DFT results

We ran HSE on interstitial H near the interface of Al2O3 on Al0.25Ga0.75N(0001) (1.2 Å into the amorphous Al2O3 from interface 1, the Ga face, (0001), of Al0.25Ga0.75N against Al2O3, bonded to 1 O at charge +1, bonded to 1 Al at charge -1) (remark: one site in one model; one charge is only metastable; the H stays a proton, with its electrons on the stack's own atoms; this method missed its lab check; includes rebonding) and found that its vertical charge transition level above the Al0.25Ga0.75N VBM (charge 0 → +1) is 2.63 eV, its structural relaxation energy after vertical charging, q = 0 to q = +1 is 1.26 eV and its offset ΔQ of the potential energy minima in the configuration coordinate diagram, +1/0 is 3.6 amu^½ Å.
When interstitial H near the interface of Si3N4 with Al0.25Ga0.75N of either polarity (5.0 Å into the amorphous Si3N4 from interface 1, the metal face, (0001), of Al0.25Ga0.75N against Si3N4, bonded to 1 N at charge +1, bonded to 1 Si at charge -1) is calculated with HSE (remark: one site in one model; a metastable level; this method missed its lab check; includes rebonding), the vertical charge transition level above the Al0.25Ga0.75N VBM (charge 0 → -1) is 2.89 eV, the structural relaxation energy after vertical charging, q = 0 to q = -1 is 1.34 eV, the vertical charge transition level above the Al0.25Ga0.75N VBM (charge -1 → 0) is 0.60 eV, the structural relaxation energy after vertical charging, q = -1 to q = 0 is 0.96 eV and the offset ΔQ of the potential energy minima in the configuration coordinate diagram, 0/-1 is 2.9 amu^½ Å.